DFT results

crystal & symmetry & system & method & shortest carbon-tantalum distance [Å] & d(C–nearest ideal Ta site) [Å] \\
\hline
Ta (tantalum metal) & P4$_2$/mnm, No. 136 & C in an interstitial position ($\mathrm{C_{i}}$), energetically preferred site, C with 7 neighboring Ta & r²SCAN & 2.03 & 1.66 \\